Calculated properties

compound, case, method, remark, result
ScF3(100) (5-fold-coordinated site), "reaction Sc(CH3COO)2* + F* + CH3COOH(g) → Sc(CH3COO)3* + HF(g) at a top Sc atom (originally bonded to 5 F), surface area of 1.62 nm² per cell", HSE06-D3(BJ)//r²SCAN+rVV10, not checked against measurements; a state may be metastable; includes a rearrangement of the surface, reaction energy of the ligand's uptake 0.33 eV
cleavage of the Y–O bond by H3PO4 in water for the Y(OH)2(H2O)-OY(OH)2(H2O) cluster model of Y2O3, "3 additional explicit waters, etchant concentration 1 mol/L, via initial coordination of the entering group to the metal", PBE0-D3(BJ)/SMD//B3LYP-D4, "this method missed its lab check; the metal has fewer neighbors than in many solids, so may react far more easily than its film; the metal may hold too few waters; ωB97M-V's barriers on metals are below measured ones; forms with a further bridge, which can be much lower, were left out", "Gibbs energy barrier at 25 °C (largest rise from the reactants or any minimum reached first, even off the path) 53.3 kJ/mol; log10 of the Eyring rate per bond in s⁻¹ (25 °C, 1 mol/L of etchant) 3.4"
As_Ga near the HfO2/GaAs(110) interface, "1.1 Å into the GaAs from interface 2, the lower (110) face of GaAs against HfO2, site bonded to 3 As + 1 O", HSE06, one site in one model; includes a wider rearrangement of the stack; the defect moves or rebonds away from this site; not converged with the cell's size; this method missed its lab check; includes rebonding, mass-weighted displacement ΔQ between the charge states (0/-2) 19.9 amu^½ Å
α-cristobalite SiO2(101) slab with single (Q3) silanols at a coverage of 4.9 nm⁻², "S atom (in CoHS; bonded to H and Co; accepting an H bond from O) of the adsorbed product of the step O-Co(C5H5)* + H2S → O-Co(SH)* + CpH (earlier: CoCp2 binds at O-H and loses Cp as CpH), adsorbed at an areal density of 0.61/nm²", r²SCAN on r²SCAN+rVV10 geometries, the product may have lower forms, "Bader charge of S (ground state) -0.41 e; Bader charge of S (with the core hole, counting its charge) -0.25 e; adsorbate's gain of Bader electrons with the core hole (which overstates the charge transfer) 0.27"